Simulation summary

Calculations on the (100) surface of ZrMoN in P4/nmm (6.4 Å film) with DFT-LDA yield a work function φ of 3.61 eV.
With DFT (PBEsol), we obtain for the (10-10) surface of Fe6Co5Ni in P-3m1 (6.9 Å film) a work function φ of 4.36 eV.
With DFT (PBEsol), we obtain for a thin (100)-oriented layer of Zn$_{2}$Pd$_{2}$Zr (about 11 Å thick (on the ordered crystal's own axes)) a work function φ of 4.58 eV.
Calculations on Al$_{4}$Ga$_{4}$Mg$_{5}$ (110) in I4/m (7.7 Å film) with DFT (PBEsol) yield a work function φ of 3.82 eV.
Calculations on NiPdCo$_{3}$ (001) in Cmcm (4.0 Å film) with DFT (PBEsol) yield a work function φ of 5.07 eV.
With MS0, we obtain for CuAg$_{9}$ (110) in P4/mmm (8.1 Å film) a work function φ of 4.23 eV.
With HSE06 hybrid DFT, we obtain for ordered CoSn$_{0.5}$Ge$_{0.5}$ (001) in P2$_{1}$/c (13.4 Å film) a work function φ of 4.55 eV.
Calculations on a thin (010)-oriented layer of Ag$_{3}$O$_{4}$ (about 9 Å thick) with BLYP yield a work function φ of 5.96 eV.
With BEEF-vdW, we obtain for Ga$_{4}$Ti$_{2}$Sc (101) in I4/mmm (8.3 Å film) a work function φ of 4.59 eV.
With r²SCAN+rVV10, we obtain for Pd$_{2}$Ti$_{3}$ (110) in P4/mmm (6.0 Å film) a work function φ of 4.03 eV.
Calculations on the (110) surface of Sc2PdCuAl4 in Amm2 (8.8 Å film) with HSE06 hybrid DFT yield a work function φ of 4.32 eV.
With HSE06 hybrid DFT, we obtain for the (110) surface of Zr5Zn in P4/mmm (8.9 Å film) a work function φ of 3.95 eV.
With DFT (PBEsol), we obtain for the (100) surface of VFePt2 in Pmmn (6.4 Å film) (remark: doubtful) a work function φ of 5.09 eV.
Calculations on RhTa (101) in P4/mmm (4.6 Å film) with r2SCAN meta-GGA yield a work function φ of 4.66 eV.
Calculations on SnInSb (11$\bar{2}$0) in R3m (6.3 Å film) with DFT (PBEsol) yield a work function φ of 4.15 eV.
With vdW-DF-C09, we obtain for a thin (100)-oriented layer of AlAu$_{2}$Ca$_{2}$ (about 15 Å thick (on the ordered crystal's own axes)) a work function φ of 2.22 eV.